Ca2LaRuO6 (P-1), on the lattice of Ba2LaRuO6; DFT (LDA); magnetic moment: 0.30 μB per atom
La6IrO12 (R-3), +0.8% uniaxial strain along [0001]; DFT (r2SCAN); magnetic moment: 0.16 μB per atom
trigonal ZnCoBa2O2Se2 (P3m1); DFT (LDA) (remark: not the ground state); magnetic moment: 0.37 μB per atom
orthorhombic V2Rb2BrCl5 (Amm2); DFT (PBEsol) (remark: not the ground state; doubtful); magnetic moment: 0.45 μB per atom
rhombohedral FeLu2KSe6 (R-3); r2SCAN+rVV10; magnetic moment: 0.33 μB per atom
monoclinic FeMn2CrHf2 (C2/m); vdW-DF-cx (remark: doubtful); magnetic moment: 0.50 μB per atom
Nb3CrC4 (Pm-3m); DFT (PBEsol); magnetic moment: 0.26 μB per atom
cubic ZnAgRuV (F-43m), lattice parameters set to VRuRhZn values; DFT (PBEsol); magnetic moment: 0.20 μB per atom
MoMn4 (I4/m); DFT (r2SCAN) (remark: doubtful); magnetic moment: 2.49 μB per atom
tetragonal NiCoBaP2 (I-4m2); hybrid DFT (HSE06); magnetic moment: 0.40 μB per atom
cubic GaCo3 (Fm-3m); DFT (r2SCAN) (remark: doubtful); magnetic moment: 1.25 μB per atom
MnNi7 (Fm-3m), -0.75% biaxial strain in the (001) plane; hybrid DFT (HSE06) (remark: doubtful: the cells may be in different spin or electronic states, so their differences needn't come from the stated change); magnetic moment: 1.16 μB per atom
rhombohedral LiFeBa2 (R3m); rVV10+SOC (remark: not the ground state); magnetic moment: 0.60 μB per atom
rhombohedral IrBa (R-3m), pressure: 6 GPa; DFT (PBEsol) (remark: doubtful); magnetic moment: 0.00 μB per atom
rhombohedral SnNiF6 (R-3), pressure: 2.5 GPa; HSEsol; magnetic moment: 0.25 μB per atom
tetragonal AlNi2Pt (I-4m2); DFT (LDA); magnetic moment: 0.00 μB per atom
tetragonal Al2PdIr2FeTi2 (P-4m2), -2% isotropic strain within the (001) plane; LAK; magnetic moment: 0.10 μB per atom
monoclinic NiCo3Rh2 (C2/m); DFT (r2SCAN); magnetic moment: 1.38 μB per atom
tetragonal MnN (I4/mmm); DFT (LDA); magnetic moment: 0.00 μB per atom
orthorhombic PtIrNiMn (Pmmm); DFT (PBEsol); magnetic moment: 0.89 μB per atom
antiperovskite Mn4N (Pm-3m); DFT (PBEsol); magnetic moment: 0.31 μB per atom; vs measured: saturation moment per atom = 0.23 μB (ε, extrapolated to 0 K)
rhombohedral Sn2ZnNiO6 (R3); DFT (PBEsol); magnetic moment: 0.20 μB per atom
tetragonal SnFeSi (I4/mmm); DFT (PBEsol); magnetic moment: 0.07 μB per atom
IrAg2Co3 (P2/m); PBEsol+SOC; magnetic moment: 0.99 μB per atom